Simulation summary

Compound & Space group & Theory & Result \\
\hline
tetragonal Ni1 Pt2 Ru2 & I4/mmm & r2SCAN + SOC & orbital moment per Pt atom (M ∥ c) 0.040 μ_B; orbital magnetic moment of nickel with spins along [110] 0.033 μ_B; orbital magnetic moment of platinum with spins along [110] 0.047 μ_B \\
tetragonal Co3 In2 Ta1 & P4/mmm & r2SCAN + SOC & orbital moment per In atom (M ∥ c) -0.002 μ_B; m$_{L}$(In) with spins along the a direction -0.001 μ_B \\
rhombohedral Ir2 Ni3 & R$\bar{3}$m & r2SCAN + SOC & orbital moment per Ir atom (M ∥ c) 0.014 μ_B; m$_{L}$(Ir) with spins along the a direction 0.093 μ_B \\
orthorhombic Co2 In1 Nb2 & Cmmm & r2SCAN + SOC & m$_{L}$(Nb) with spins along the a direction 0.008 μ_B \\
rhombohedral Co2 Ir1 Pd1 & R$\bar{3}$m & r2SCAN + SOC & orbital moment per Ir atom (M ∥ c) 0.041 μ_B; m$_{L}$(Ir) with spins along the a direction 0.098 μ_B; m$_{L}$(Pd) with spins along the a direction 0.026 μ_B \\
orthorhombic Co2 Fe1 Pt6 & Fmmm & r2SCAN + SOC & Fe orbital magnetic moment (spin quantization axis along b) 0.065 μ_B; Co orbital magnetic moment (spin quantization axis along b) 0.075 μ_B; orbital moment per Fe atom (M ∥ c) 0.063 μ_B; orbital moment per Co atom (M ∥ c) 0.027 μ_B \\
tetragonal Ag1 C1 Fe1 Y2 & P4/mmm & r2SCAN + SOC & orbital moment per Ag atom (M ∥ c) -0.003 μ_B; m$_{L}$(Fe) with spins along the a direction 0.028 μ_B \\
triclinic Cl6 H1 Os1 & P$\bar{1}$ & r2SCAN + SOC & orbital magnetic moment of osmium with spins along [−0.15 0.70 1] -0.008 μ_B; orbital magnetic moment of osmium with spins along [1 −0.41 −0.41] -0.028 μ_B \\
tetragonal Co1 Fe2 Pt1 & P4/mmm & r2SCAN + SOC & orbital moment per Fe atom (M ∥ c) 0.065 μ_B; orbital moment per Co atom (M ∥ c) 0.065 μ_B; m$_{L}$(Fe) with spins along the a direction 0.042 μ_B; m$_{L}$(Co) with spins along the a direction 0.059 μ_B \\
tetragonal C1 Mn1 Y2 Zn1 & P4/mmm & r2SCAN + SOC & orbital moment per Mn atom (M ∥ c) 0.006 μ_B; m$_{L}$(Mn) with spins along the a direction 0.004 μ_B \\
tetragonal Ba2 Mn1 O6 Ta1 & I4/mmm & r2SCAN + SOC & orbital moment per Mn atom (M ∥ c) -0.030 μ_B; orbital magnetic moment of manganese with spins along [1 $\bar{1}$ 0] -0.004 μ_B \\
Fe5RhPd4 & P4/mmm & r2SCAN + SOC & orbital moment per Rh atom (M ∥ c) 0.061 μ_B; m$_{L}$(Rh) with spins along the a direction 0.054 μ_B \\
tetragonal Cr1 Ir4 Ti5 & P4/mmm & r2SCAN + SOC & orbital moment per Cr atom (M ∥ c) 0.004 μ_B; m$_{L}$(Cr) with spins along the a direction 0.007 μ_B \\
tetragonal Cu1 Fe1 In2 Ir2 Ti2 & P$\bar{4}$m2 & r2SCAN + SOC & orbital moment per Fe atom (M ∥ c) 0.074 μ_B; m$_{L}$(Fe) with spins along the a direction 0.070 μ_B \\
ScMnSi & P4/nmm & r2SCAN + SOC & orbital moment per Mn atom (M ∥ c) 0.012 μ_B; m$_{L}$(Mn) with spins along the a direction 0.018 μ_B \\
trigonal Co3 Ga2 Mn1 & P$\bar{3}$m1 & r2SCAN + SOC & orbital moment per Mn atom (M ∥ c) 0.015 μ_B; m$_{L}$(Mn) with spins along the a direction 0.018 μ_B \\